Simulation summary

| Crystal | Method | Remark | εs |
|---|---|---|---|
| a-Ge₄₇Se₅₃ | r2SCAN | a learned potential made the glass | 20.2 |